FrRbMnF6 (space group F-43m), (110) surface, 12.5 Å film
functional: DFT-HSE06
VBM depth below vacuum: 9.20 eV

Zn4O3S (space group I-42m, tetragonal), (1 0 0) facet, 7.2 Å slab
functional: DFT-r2SCAN
mean nearest-neighbor separation: 1.903 Å
film thickness (nucleus to nucleus): 5.795 Å
min. internuclear distance: 1.768 Å